First-principles data

monoclinic Al8Nb (#12), close pair by LAK (remark: doubtful: it includes the strain energy of another functional's geometry) => E_int of the pair (< 0 for attraction) 0.339 eV
monoclinic Gd6AsO8 (#8), close pair by HSE12s (remark: doubtful: it includes the strain energy of another functional's geometry) => E_int of the pair (< 0 for attraction) -8.178 eV